Within r²SCAN, Ba3LaY3O9 in R3 (remark: doubtful: the cell and its end members may not have kept one structure) is found to have a mixing energy relative to Ba3Y4O9 and Ba3La4O9 in the R3 structure of 4.119 meV atom⁻¹.
Within HSEsol, LiTeF6 in Fm-3m (on the lattice of AgTeF6) is found to have a theoretical band gap of 0.00 eV.
Ti2Nb2N3 in C2/m was studied in PBEsol, where its bulk elastic modulus equals 263 GPa.
SrLa2TiO6 in R-3 was studied in WC, where its volume per atom equals 14.5 Å³/atom.
Within HSE03, Hf2TiSe3S3 in P1 is found to have a theoretical band gap of 0.85 eV.
Within TASK, YIn2AlN4 in Cmmm (remark: doubtful) is found to have a direction-averaged hole mass mh (harmonic mean) of 0.450 mₑ.
MgY2Rh2 in Immm was studied in r2SCAN+SOC, where its volume per atom equals 20.8 Å³/atom.
MgCu4Te2Se3 in P1 was studied in PET-OMat-S (machine-learned potential), where its formation energy equals -0.24 eV atom⁻¹.